a-SiO2 with 4.1 surface OH sites per nm², etch step (*O)2SiF2 + HF(g) + MeOH(g) → (*O)SiF3 + *OH + CH3OH(g) (HF breaking the Si-O back bond, with MeOH as the proton's relay; once the site has reacted with 1 HF), cleavage of the 1.61 Å bond of the Si initially coordinated by F at 1.57 and 1.58 Å and O at 1.60 and 1.61 Å, cell area 1.45 nm²
functional: rev-vdW-DF2//r2SCAN+rVV10
remark: not checked against measurements; one patch of a glass that a learned potential made; one site of one small amorphous model; the surface is metastable, as it has a lower form
ΔE_ads of the co-adsorbed reactant pair (negative if favorable): -1.58 eV
energy of the separated products relative to the separated reactants: -0.60 eV
final-state energy relative to the separated reactants (products still adsorbed): -1.21 eV
desorption energy E_des of the volatile product: 0.61 eV